GaSb (gallium antimonide), O-for-Sb substitution, charge +1, C3v symmetry, local vibrational mode: the 3rd highest of 3, in a phonon gap by HSE06 at r2SCAN's lattice (remark: its lab check passed, but had no case like this) -> harmonic wavenumber (64-site cell, one k-point) 179 cm-1
amorphous phase of In-Ga-Zn-O with 1:3:6 cation stoichiometry, O atom (neighbours Zn at 1.95 Å (which has 4 O), Zn at 1.99 Å (4 O), Zn at 2.01 Å (4 O), Zn at 2.11 Å (4 O)), defect-free, quenched sample 6, 1 eV broadening, energy scale calibrated to ZnO's measured peak by r2SCAN with a full core hole (remark: such values missed their lab check; a learned potential made the glass) -> onset of the O K-edge absorption (where the cross-section reaches 0.25 Mb) 532.08 eV, centroid of the O K-edge absorption (over 528 to 548 eV) 538.48 eV, peak energy of the O K-edge absorption (1st of 5 peaks) 534.4 eV, peak energy of the O K-edge absorption (2nd of 5 peaks) 536.8 eV, peak energy of the O K-edge absorption (3rd of 5 peaks) 540.4 eV, peak energy of the O K-edge absorption (4th of 5 peaks) 542.5 eV
In-Ga-O in the amorphous phase (In:Ga at. ratio 3:1), metal atom (of those within 4 Å) whose 1s level changes most at interstitial H (charge +1) by LAK ΔSCF on r2SCAN geometries (remark: not checked against measurements; a learned potential made the glass; some sites include a lasting rearrangement of the glass) -> scatter (1σ) of the core-level In 3d binding-energy shift (over 25 sites where that is In) 0.31 eV
hydroxylated α-Al2O3(0001) with 15.3 bridging OH/nm², reaction O-H* + SiH(NMe2)3 → O-SiH(NMe2)2* + HNMe2 (first ligand exchange), 1.37 nm² cell by rev-vdW-DF2//r2SCAN+rVV10 (remark: not checked against measurements) -> reaction energy (from the separated reactants to the separated products, at the best site found) -0.93 eV
ferroelectric LiNbO3 (R3c), Fe on Li's site by hybrid DFT (HSE06) (remark: less sure for a partly filled d or f shell; an unsure finite-size correction; the carriers may be the host's own; a charge may not be stable; the host's gap is unsure; this method missed its lab check) -> transition level above valence band (+7/+5) 0.62 eV, transition level below conduction band (+7/+5) 4.51 eV
diffusion of the Al vacancy along the coincidence interface of Al-terminated θ-CuAl2(001) with Ta-terminated WC-type TaN(0001), matched at 3:15 surface cells, rotated by 15°, TaN strained by 0.1% and -3.7% by RPBE (remark: the same calculation in r2SCAN missed its lab check; an idealized interface) -> migration barrier (along [010]) 0.87 eV, migration barrier (along [-100]) 0.87 eV, migration barrier in the easiest direction minus the bulk's 0.35 eV, migration barrier in the easiest direction minus the bulk's, plus the segregation energy -0.44 eV
Ge(100)-(2×1) slab with one OH at the same end of every dimer in a row and one H at the opposite end, N atom (in C8H25HfN4; bonded to 2 C and Hf; one of 2 alike) of reacted Hf(NMe2)4 (turned into C8H26HfN4O (with H2O from the slab, on Ge and O)), coverage 0.78 per nm² by PBEsol ΔSCF on r2SCAN+rVV10 geometries (remark: its lab check passed, but had no case like this; other products may be lower) -> core-level N 1s binding energy (from the vacuum level of the adsorbate-free surface, calibrated to one measured line) 401.88 eV
the reaction Ru(Me-amd)2(CO)2* → Ru(Me-amd)2(CO)* + CO* on Ru(0001) precovered with 23.9 B per nm², 1.59 nm² cell, Me-amd: N,N'-dimethylacetamidinate by harmonic transition-state theory on rev-vdW-DF2 (remark: this method missed its lab check on clean surfaces' barriers; the surface itself rearranges; the barrier may be too high, as the path starts above the reactants' lowest state; the search may have missed a lower arrangement of the layer; may be too fast, as any rise to the separated fragments isn't counted) -> log10 of the forward rate constant in s⁻¹ (200 °C) -18.4, log10 of the forward rate constant in s⁻¹ (300 °C) -13.0, log10 of the forward rate constant in s⁻¹ (400 °C) -9.3
AlN (aluminum nitride), Ti-for-Al substitution complexed with a Sc-for-Al substitution, in its lowest form at each charge by hybrid DFT (HSE06) (remark: not checked against measurements) -> relaxation volume (charge -1, Fermi level at the valence band top) 13.4 Å³, relaxation volume (charge -1, Fermi level at the conduction band bottom) 6.4 Å³, slope of the formation energy with tensile biaxial strain in the (001) plane (charge -1, Fermi level at the valence band top) -509 meV/%, slope of the formation energy with tensile strain under uniaxial stress along [100] (charge -1, Fermi level at the valence band top, minimum over orientations) -182 meV/%, slope of the formation energy with tensile strain under uniaxial stress along [100] (charge -1, Fermi level at the valence band top, maximum over orientations) -178 meV/%
CH3F* dissociating to CH3* + F* on Al/Cu-terminated θ-CuAl2(101) by optB88-vdW//rev-vdW-DF2 (remark: the same calculation in rev-vdW-DF2 missed its lab check) -> activation barrier from the adsorbed reactant 0.37 eV, energy of the transition state relative to the gas-phase reactant 0.11 eV
the reaction MoCp2Cl2* → Mo(cyclo[CCHCHCHCH])CpCl2* + H* on Mo(110) precovered with 14.3 Zn per nm², 1.75 nm² cell by RPBE//rev-vdW-DF2 (remark: the barrier may be too high, as the path starts above the reactants' lowest state) -> activation barrier from the adsorbed reactant 1.61 eV, energy of the transition state relative to the gas-phase reactant 1.59 eV
Ni(iPr-amd)2 adsorbed on Al-terminated Ni2Al3(10-11), iPr-amd: N,N'-diisopropylacetamidinate by r2SCAN+rVV10//rev-vdW-DF2 (remark: the same calculation in rev-vdW-DF2 missed its lab check; some starts fell apart, so it may be short-lived) -> adsorption energy (negative if bound) -5.25 eV, formation energy (against Ni(s), CH4(g), NH3(g) and H2(g)) 11.59 eV
amorphous phase of In-Ga-Zn-O with 3:1:2 cation stoichiometry, Zn atom (bonded to 4 O; 3.31 Å from the defect) at an O vacancy with one H 4.4 Å away (charge -1; as H on metal; the missing O was bonded to 3 In; the metals nearest to the vacant site are In at 1.5 Å, In at 2.2 Å, Ga at 2.5 Å, In at 2.7 Å and In at 3.5 Å) by HSE06 on r2SCAN geometries (remark: such values missed their lab check; a learned potential made the glass; it may ionize in a larger cell; metals trap two of the electrons, and in HSE06 such forms are almost never as stable as charge +1; includes a lasting rearrangement of the glass) -> quadrupole coupling C_Q of ⁶⁷Zn -29.3 MHz
B–O bond cleavage in BF2-OSi(OH)3 (a borosilicate glass cluster model) by H3PO4 in aqueous solution, 3 further explicit waters, etchant at 1 mol/L, associative path by r2SCAN-D4/SMD//B3LYP-D4 (remark: this method missed its lab check; no saddle was found, so a constrained structure stands in for it) -> Gibbs energy of the second transition state relative to the separated reactants (B-O breaks and H transfer, 25 °C) 32.4 kJ/mol
amorphous phase of In-Ga-Zn-O with 3:2:1 cation stoichiometry, In atom (bonded to 6 O; 3.53 Å from the defect) at an O vacancy holding two H (charge 0; as two H on metals; the missing O was bonded to 1 In and 2 Ga; nearest metals Ga at 2.1 Å, In at 2.1 Å, Ga at 2.4 Å, Ga at 3.2 Å and In at 3.7 Å) by DFT (r2SCAN) (remark: not checked against measurements; a learned potential made the glass; with the core hole its sign may differ) -> initial-state In 1s binding-energy shift (relative to its element's mean in the defect-free film) 0.16 eV, initial-state In 1s binding-energy shift (relative to the same atom without the defect) -0.03 eV
RuSi (ruthenium monosilicide) (Pm-3m), under a constant hydrostatic pressure of 4 GPa, in tension along [111], other stresses relaxed, stress and strain counted from the hydrostatic state by DFT (r2SCAN) (remark: not checked against measurements; approximate; only a few wavevectors were tested) -> true stress at the first instability (by a soft phonon) 16.3 GPa, engineering tensile strain at the first instability 8.4 %